Simulation summary

[LC-ωPBE] ScAlN2 (P-4m2, tetragonal), +1% biaxial strain in the (001) plane: calculated minimum direct band gap = 9.437 eV
[HSEsol] MgPb3SeSTe2 (Pm, monoclinic): calculated minimum direct band gap = 1.535 eV
[DD-PBE0+SOC] Au2CdSiS4 (Pmn21, orthorhombic): calculated minimum direct band gap = 2.656 eV
[r²SCAN0] HfTiS4 (P-3m1, trigonal), +1.2% biaxial strain in the (0001) plane: calculated minimum direct band gap = 2.086 eV
[B1WC] ScGaAl2N4 (Cmmm, orthorhombic), -0.75% uniaxial strain along [100]: calculated minimum direct band gap = 3.522 eV
[HISS] KMgCuS2 (P2/c), at 3 GPa: calculated minimum direct band gap = 3.799 eV
[AM05] Rb3TeF (Pm-3m, cubic), +1% biaxial strain in the (001) plane: calculated minimum direct band gap = 2.045 eV
[HSEsol] LiCa2NSe (P4/mmm, tetragonal), on the lattice of LiCa2NTe: calculated minimum direct band gap = 1.820 eV
[DFT-HSE06] InGa2Al3Sb6 (P3m1, trigonal), at 2 GPa: calculated minimum direct band gap = 0.908 eV
[WC] InAlO3 (R3m), +0.5% uniaxial strain along [11-20]: calculated minimum direct band gap = 2.399 eV
[DFT-HSE06] ZnIn2GeN4 (Pm, monoclinic): calculated minimum direct band gap = 0.964 eV
[revTPSS] PbHg3S4 (I-42m): calculated minimum direct band gap = 1.476 eV
[DFT-PBEsol] Pb3ZnSe3Te (R3m, rhombohedral), on the lattice of Pb3CdSe3Te (remark: doubtful: the cell's symmetry or starting geometry may have kept it from a lower structure): calculated minimum direct band gap = 0.269 eV
[DFT (LDA)] BaCa2P2 (P-3m1, trigonal), -1.5% uniaxial strain along [11-20]: calculated minimum direct band gap = 1.212 eV
[DFT-HSE06] Pb6MgSe7 (I4/mmm): calculated minimum direct band gap = 1.060 eV, reciprocal of the direction-averaged inverse hole effective mass = 0.234 mₑ
[DFT-r2SCAN] Ba3Hf2SnO9 (P-3m1, trigonal), on the lattice of Ba3Ti2SnO9: calculated minimum direct band gap = 5.423 eV